We ran AM05 on In2Ga3BSb6 (Pmm2) and found that its density of electronic states g(E) within roughly 0.4 eV on either side of the Fermi level is 0.095 states/eV per atom.

When AgCuZnSiTe4 (I-4) is calculated with r²SCAN, the formation energy from the elements is -0.21 eV per atom.

When HfZrTiS6 (hafnium zirconium titanium sulfide) (P3m1) (-0.75% uniaxial strain along [11-20]) is calculated with PET-OMat-S+D3(BJ) (machine-learned potential), the volume per atom is 20.5 Å³/atom.

We ran r²SCAN on Ge3S2Se (Cmcm) and found that its hole eff. mass (directional harmonic avg.) is 0.114 m₀.

We ran AFQMC on SrSiP2 (I-42d) and found that its atomisation energy per atom is 4.168 eV per atom.

When BaIrPdO6 (P312) is calculated with r²SCAN, the cell length a is 5.228 Å, the unit-cell parameter c is 5.764 Å, the calculated density is 6.473 g/cc, the average nearest-neighbor distance is 2.021 Å, the minimum distance from Pd to its nearest neighbors is 1.998 Å and the maximum distance from Pd to its first-shell neighbors is 1.998 Å.

When InGaMgO4 (Imma) is calculated with r²SCAN+D4, the volume per atom is 11.5 Å³/atom.

We ran PBEsol on GaAl2B2Sb5 (R3m) and found that its softest optical mode frequency at q = 0 (negative if unstable) is 35.92 cm⁻¹, its direction-averaged lattice contribution to the thermal conductivity at room temperature is 15.23 W/mK, its lattice thermal conductivity perpendicular to the c axis at room temperature is 18.20 W/mK and its average lattice thermal conductivity of the isotopically pure crystal at room temperature is 15.74 W/mK.

We ran PET-MAD-S 1.6 (machine-learned potential) on BaSrPtI (P21/m) and found that its formation energy from the elements is -1.38 eV per atom.

We ran PBEsol on Ba2ZrNbO6 (barium zirconium niobium oxide) (Fm-3m) and found that its density of electronic states g(E) within roughly 0.2 eV on either side of the Fermi level is 0.208 states/eV per atom, its Hill shear modulus is 93.15 GPa, its E_VRH is 237.2 GPa, its single-crystal elastic constant C11 is 337.3 GPa, its single-crystal elastic constant C12 is 93.09 GPa and its single-crystal elastic constant C44 is 77.63 GPa.

We ran HISS on Ca3Ga2As4 (calcium gallium arsenide) (C2/c) and found that its volume per atom is 24.3 Å³/atom.

When Mg3BN3 (P63/m) is calculated with PBEsol, the softest optical mode frequency at q = 0 (negative if unstable) is 231.7 cm⁻¹, the mean clamped-ion dielectric constant is 5.372, the direction-averaged lattice contribution to the thermal conductivity at room temperature is 13.45 W/mK, the lattice thermal conductivity perpendicular to the c axis at room temperature is 13.44 W/mK, the average lattice thermal conductivity of the isotopically pure crystal at room temperature is 13.86 W/mK and the isotropically averaged refractive index n(λ → ∞) is 2.318.